DFT results

crystal  symmetry  system  theory  remark  result
Hf4InGaN2  P-6m2  -  PET-MAD-S 1.6 (machine-learned potential)  -  elastic constant C<sub>44</sub> 99.18 GPa; ν<sub>VRH</sub> 0.221; v<sub>L</sub> (polycrystal) 4.694 km/s; S-wave velocity of the polycrystalline material 2.808 km/s; Debye characteristic temperature from elastic data 365.9 K
SrCuP  P-6m2  (11-20) surface, 18.2 Å film  r2SCAN  -  work function Φ 2.9 eV
(100) BaMg<sub>2</sub>As<sub>2</sub> surface  I4/mmm, tetragonal  12.9 Å film  PBEsol  -  electron affinity χ 3.4 eV
InSb<sub>3</sub>S<sub>6</sub>  Cmc2<sub>1</sub>, orthorhombic  -  rVV10  without LO-TO splitting  highest-frequency Γ mode without LO–TO splitting 321 cm⁻¹
HfZrSe<sub>3</sub>Te  P-3m1, trigonal  Br<sub>Se</sub> defect (site 1 of 3), 1 in 18  r2SCAN  -  density of states within about 0.4 eV of the Fermi energy 0.266 states/eV per atom
AuAsTe  C2/m  -  PBEsol  -  heat of formation 0.0 eV atom⁻¹
Ba<sub>2</sub>NiF<sub>6</sub>  P-3m1, trigonal  -  r2SCAN  -  K<sub>0</sub> 81 GPa
Y4AgZn  P4/mmm  (110) surface, 12.5 Å film  r2SCAN  -  surface energy γ 1.0 J/m^2